DFT results

According to RPBE + harmonic transition-state theory on rescaled rev-vdW-DF2 geometries and vibrations, inward diffusion of F at the N-terminated ε-TaN(10-11) surface (the most weakly bound atom of an adsorbed layer of 4.8 F atoms/nm² (4 per cell), with the others left on the surface, from its most stable site on the surface to that up to 2.15 Å deep) (remark: not checked against measurements; the saddle leads to a state with a displaced host atom) has a log10 of the rate constant in s⁻¹ (200 °C) of -32.3, a log10 of the rate constant in s⁻¹ (300 °C) of -24.4 and a log10 of the rate constant in s⁻¹ (400 °C) of -18.8.